Simulation summary

pristine iridium (111) substrate, O atom (bonded to H and C, and to Ir of the surface; donating an H bond to O) of intact adsorbed acetylacetone (enol), coverage 0.98 per nm² by r2SCAN+rVV10 -> bond length O-H 1.01 Å, bond length O-C 1.41 Å, bond length O-Ir (to the surface) 2.36 Å, hydrogen-bond length from H to its acceptor (donated to O) 1.60 Å, height above the adsorbate-free surface's top heavy atom 2.3 Å
amorphous Ga2O3, Ga atom (bonded to 4 O; 3.91 Å from the defect) at an O vacancy (charge 0; the missing O was bonded to 3 Ga; nearest metals Ga at 1.7 Å, Ga at 1.9 Å, Ga at 3.1 Å, Ga at 3.2 Å and Ga at 3.7 Å) by DFT-r2SCAN (remark: such values missed their lab check; a learned potential made the glass; includes a lasting rearrangement of the glass) -> quadrupole coupling C_Q of ⁷¹Ga 27.5 MHz, field-gradient asymmetry η 0.39
(110) surface of molybdenum with a 2×1 superstructure of oxygen in threefold hollows at half-monolayer coverage, surface Mo atom (bonded to 2 O and 10 Mo, and to C of the adsorbate; 1.2 Å below the adsorbate-free surface's top heavy atom) beside intact adsorbed CO, coverage 0.89 per nm² by RPBE ΔSCF on r2SCAN+rVV10 geometries -> core-level Mo 3d5/2 binding energy (from the Fermi level, calibrated to one measured line) 228.17 eV, core-level Mo 3d5/2 binding-energy shift (relative to the substrate's own line) 0.27 eV
SiO2 on 4H-SiC(1-100), C atom (bonded to 3 Si at 1.79 Å; 0.0 Å from the defect's centre; 1.2 Å into the 4H-SiC from the interface) at a C dangling bond (backed by three Si) (charge -1; 1.2 Å into the 4H-SiC from the interface) in a stack by r2SCAN ΔSCF on HSE06 geometries (remark: atoms' shifts narrowly missed their lab check; one small model of the interface) -> core-level C 1s binding-energy shift (relative to the same atom without the defect) -2.39 eV
β-PbF2(111) slab, reaction Pb* + 2 F* + CH4(g) → Pb vacancy + PbF(CH3)(g) + HF(g) at a top Pb atom (originally bonded to 7 F), 1.35 nm² cell by HSE06-D3(BJ)//r2SCAN+rVV10 (remark: r2SCAN+rVV10 missed its lab check on which materials etch; the vacancy's form may be peculiar to r2SCAN+rVV10) -> overall reaction energy per atom removed 4.65 eV
Mg–Tc pair (neutral atoms, isolated), lowest electronic state found, head-on collision, by centre-of-mass energy by scalar-relativistic Hartree-Fock (remark: not checked against measurements) -> distance of closest approach (at 3 eV) 2.041 Å, distance of closest approach (at 10 eV) 1.618 Å, distance of closest approach (at 30 eV) 1.302 Å, distance of closest approach (at 100 eV) 0.999 Å, distance of closest approach (at 300 eV) 0.730 Å, distance of closest approach (at 1000 eV) 0.503 Å
monoclinic (P21/c) HfO2 with Ce on 6.25% of the cation sites, clamped to the polar phase's (001) plane at -3% biaxial strain, in its own lowest orientation, one quasi-random Hf30Ce2O64 cell by DFT-r2SCAN (remark: not checked against measurements) -> calculated band gap (counting any defect levels) 2.6 eV
GaSb (F-43m), perfect 60° dislocation, Burgers vector 1/2⟨110⟩, line along ⟨110⟩, glide plane (111), core structure: glide set, with a 5/7 ring and a single period, dipole array with cores 21 Å apart by dielectric-dependent r2SCAN hybrid on r2SCAN geometries (remark: not checked against measurements) -> line energy (core and elastic parts, mean of the Ga and Sb cores) 0.786 eV/Å
reaction Al(CH3)3(g) + SiHCl3(g) → Al(SiCl3)(CH3)2(g) + CH4(g) by CCSD(T)//ωB97X-D3(BJ) (remark: not checked against measurements) -> activation enthalpy at 298 K (from separated reactants, singlet path) 125.3 kJ/mol
gaseous AsH2(NH2), name: aminoarsine by binary-encounter-Bethe (BEB) theory on Hartree-Fock orbitals with an ωB97M-V threshold (remark: not checked against measurements) -> total electron-impact ionization cross section at 70 eV 7.19 Å², total electron-impact ionization cross section at 100 eV 6.82 Å², total electron-impact ionization cross section at 200 eV 5.22 Å², total electron-impact ionization cross section at 500 eV 2.98 Å², total electron-impact ionization cross section at 1000 eV 1.78 Å²
hexagonal SiC (4H, P6₃mc) with 1.0×10²¹ B atoms/cm³ occupying 2.08% of the Si positions, periodic array of neutral dopants, site beside 4 C (hexagonal), at the undoped r2SCAN lattice, site symmetry 3m, no spin-orbit coupling by LAK on r2SCAN geometries (remark: the same calculation in HSE06 missed its lab check; another form is close in energy, and other methods may prefer it) -> calculated change in the band gap on doping (between the host-like band edges) -0.030 eV
bare (100) face of TiN vs. amorphous SiO2 with 4.1 OH per nm², initial uptake of tricarbonyl(trimethylenemethane)ruthenium after the inhibitor N,N-dimethylaniline (100 Pa; a full layer wherever it stays), precursor at 10 Pa by transition-state theory on optB88-vdW//r2SCAN+rVV10 (no better than guessing on published processes) (remark: r2SCAN+rVV10 missed its lab check on sticking probabilities; first steps on ideal surfaces, not a film's selectivity; one patch of a glass that a learned potential made; the limits are for a further step that takes 1 s or no time; the reference surface relaxed to a lower form; the slab has a lower form; this approach missed its lab check on selectivity) -> lower limit of log10 of the uptake rate on TiN(100) over that on SiO2 (150 °C) 2.8, lower limit of log10 of the uptake rate on TiN(100) over that on SiO2 (250 °C) -0.2, lower limit of log10 of the uptake rate on TiN(100) over that on SiO2 (350 °C) -2.0, upper limit of log10 of the uptake rate on TiN(100) over that on SiO2 (150 °C) 4.6, upper limit of log10 of the uptake rate on TiN(100) over that on SiO2 (250 °C) 6.3, upper limit of log10 of the uptake rate on TiN(100) over that on SiO2 (350 °C) 7.2
1,2,4-triazole adsorbed on Si(100)-(2×1), with one Cl on each dimer atom, coverage 0.85 per nm², intact by HSE06-D3//r2SCAN+rVV10 (remark: not checked against measurements) -> adsorption energy (negative if bound) -0.28 eV
interstitial B at the Σ11 (113)[1-10] symmetric tilt grain boundary in L12 Al3Sc, 0.9 solute atoms per nm² by DFT-r2SCAN -> shortest B-Al distance 2.18 Å, shortest B-Sc distance 2.72 Å, Bader charge of the B solute -3.70 e, expansion normal to the boundary, relative to the clean one -0.01 Å
the gas-phase dissociation Ir(hfac)(CO)2 → Ir(hfac)(CO) + CO, hfac: hexafluoroacetylacetonato by r2SCAN-D4//ωB97X-D3(BJ) (remark: not checked against measurements) -> bond dissociation energy at 0 K 3.22 eV
molecular O2 at an interstitial site in a-Ga-Zn-O (Ga:Zn atomic ratio 5:1), at a site beside a void where it rests at charge 0 as a triplet O2 molecule, with O bonded to no metal, and O bonded to no metal by DD-PBE0 (remark: a learned potential made the glass; not checked against measurements, and a related check on crystals missed; one site in one model) -> transition level below conduction band (0/-2) 1.47 eV, transition level below conduction band (0/-1) 1.52 eV, transition level below conduction band (-1/-2) 1.43 eV